- Si(100)-(2×1), with one H on each dimer atom, reaction Si-H* + SiH2I2 → Si-SiH2I* + HI (ligand exchange on a hydrogen-ended surface), 1.18 nm² cell: ωB97M-V//r2SCAN+rVV10 (remark: not checked against measurements) forward reaction barrier from the adsorbed state 1.69 eV, ΔE_TS with reactants at infinite separation as reference 1.19 eV, ΔE‡_rev (adsorbed products) 1.03 eV, overall barrier height, largest energy difference between any state and a later, higher one, counting desorption 1.69 eV
- OH-terminated amorphous SiO₂ (4.1 OH nm⁻²), reaction ethanedithiol → C2H5S2* + H* (by S-H scission, opening one of the surface's Si-O bonds; ethanedithiol = 1,2-ethanedithiol), surface cell area 1.45 nm²: r2SCAN+rVV10 (remark: this method missed its lab check on barriers; one patch of a glass that a learned potential made; the slab has a lower form) transition-state energy relative to the adsorbed state 1.46 eV, ΔE‡ relative to the separated reactants 0.57 eV